Calculated properties

We ran r2SCAN meta-GGA on Bi₄Ru₂O₁₁ (bismuth ruthenium oxide) (space group No. 2) and found that its Bader volume averaged over Bi sites is 18.2 Å3, its Bader volume averaged over Ru sites is 10.1 Å3 and its Bader volume averaged over O sites is 13.0 Å3.

When intermetallic Mg₁₄CoSn (space group No. 187) is calculated with r2SCAN meta-GGA, the principal component of the electric field gradient at the cobalt site is -3.07 ×10²¹ V/m², the asymmetry parameter of the electric field gradient at Co is 0.07, the Co quadrupolar coupling magnitude is 31.1 MHz, the position of the highest-frequency peak in the cobalt NQR spectrum is 6.67 MHz, the principal component of the electric field gradient at the tin site is 2.41 ×10²¹ V/m² and the asymmetry parameter of the electric field gradient at Sn is 0.01.

When Ca5Pd4Au (space group P4/mmm) is calculated with r2SCAN meta-GGA, the formation energy from the elements is -0.70 eV atom⁻¹.

When As₂RaSi (space group No. 122) is calculated with r2SCAN+rVV10, the electron effective mass m_n* (density of states) is 0.44 mₑ, the effective DOS N_c (T = 300 K) is 7.4e+18 per cm³, the gap to the next-higher conduction band is 0.67 eV, the hole effective mass is 0.43 mₑ, the m_dh* is 0.50 mₑ and the effective valence band density of states (300 K) is 8.8e+18 per cm³.

When intermetallic Mg₁₄CrZn (space group No. 187) is calculated with r2SCAN meta-GGA, the formation energy from the elements is 0.03 eV atom⁻¹.

We ran r2SCAN meta-GGA on intermetallic VFe₂ (space group No. 139) and found that its imaginary part of the interband dielectric function at 3 eV is 27 and its imaginary part of the interband dielectric function at 5 eV is 7.9.

We ran r2SCAN meta-GGA on intermetallic MgPdPt (space group No. 194) and found that its average Bader charge of Mg is 1.62 e, its average Bader charge of Pd is -0.71 e and its average Bader charge of Pt is -0.91 e.

When CmIr₃P (space group No. 107) is calculated with r2SCAN meta-GGA, the net magnetic moment is 6.75 μB per formula unit, the magnetization is 0.93 T and the spin polarization at the Fermi level is 36 %.

We ran r2SCAN meta-GGA on Fr2NaAsO4 (space group P21/m) and found that its As quadrupolar coupling magnitude is 10.1 MHz and its position of the highest-frequency peak in the arsenic NQR spectrum is 5.09 MHz.

We ran r2SCAN meta-GGA on La₂O₁₀Te₂W (space group No. 15) and found that its principal component of the electric field gradient at the lanthanum site is 7.44 ×10²¹ V/m², its asymmetry parameter of the electric field gradient at La is 0.15, its La quadrupolar coupling magnitude is 37.1 MHz, its position of the highest-frequency peak in the lanthanum NQR spectrum is 7.93 MHz, its principal component of the electric field gradient at the tungsten site is -43.8 ×10²¹ V/m² and its asymmetry parameter of the electric field gradient at W is 0.13.

When Na₄ScIn₃S₈ (sodium scandium indium sulfide) (space group No. 166) is calculated with r2SCAN meta-GGA, the In quadrupolar coupling magnitude is 22.5 MHz and the position of the highest-frequency peak in the indium NQR spectrum is 3.69 MHz.

We ran HSE06 hybrid DFT on Ca₂Sc₂Pb₂O (calcium scandium lead oxide) (space group No. 139) and found that its theoretical band gap is 0.00 eV.

When KCuUS₄ (potassium copper uranium sulfide) (space group No. 2) is calculated with r2SCAN meta-GGA, the U-projected spin moment magnitude from a calculation with spin-orbit coupling is 1.09 μ_B.

We ran r2SCAN meta-GGA on La5MgIn3 (space group P63/mcm) and found that its La 5d PDOS per atom integrated over occupied states is 2.2, its normalized first moment of the occupied La 5d projected density of states about E_F is -1.30 eV, its La 4f PDOS per atom integrated over occupied states is 0.1, its normalized first moment of the occupied La 4f projected density of states about E_F is -0.80 eV, its In 5s PDOS per atom integrated over occupied states is 1.2 and its normalized first moment of the occupied In 5s projected density of states about E_F is -5.20 eV.

We ran r2SCAN meta-GGA on intermetallic FeZn₃ (space group No. 194) and found that its position of the reflectivity dip is 430 nm and its dip reflectance is 50 %.

When As₃Ga₅Te₃ (space group No. 25) is calculated with r2SCAN+rVV10, the closest Ga–As contact distance is 2.44 Å and the closest Ga–Te contact distance is 2.57 Å.